Within r2SCAN on r2SCAN+rVV10 geometries, an N atom (in C2H6N; bonded to 2 C, and to 2 Mo of the surface; one of 2 alike) of the adsorbed product of the step Ti(NMe2)3* → Ti(NMe2)2* + NMe2* (earlier: Ti(NMe2)4 dissociates at its bond to NMe2) on uncovered (110) face of molybdenum (coverage 0.89 × 10¹⁴ cm⁻²) (remark: the product may have lower forms) is found to have a ground-state q<sub>Bader</sub>(N) of -1.23 e, a Bader charge on N in the core-hole state, including the charge of the hole of -1.20 e, a number of electrons gained by the adsorbate on core-hole formation from Bader analysis, which overestimates the charge transfer of 0.61 and a highest minus lowest initial-state N 1s core-level shift (CLS) among like atoms of 0.06 eV. Within HSE06 hybrid DFT, F on O's site next to Sr on La's site in hexagonal La2O3 (P-3m1) (charge +1, spin 1/2, on the O site with 6 La at a mean 2.73 Å, about C1 symmetry, nucleus: O with 4 La at 2.36 to 2.52 Å, 2.98 Å from the atom with the most spin) (remark: a lower, rearranged state exists) is found to have a principal component of A(¹⁷O) with the smallest absolute value of 2.42 MHz, a ¹⁷O principal hyperfine coupling constant (middle by magnitude) of 2.61 MHz, an oxygen-17 hyperfine interaction tensor eigenvalue farthest from zero of -23.2 MHz and a core contribution to the ¹⁷O Fermi contact term of 7.32 MHz.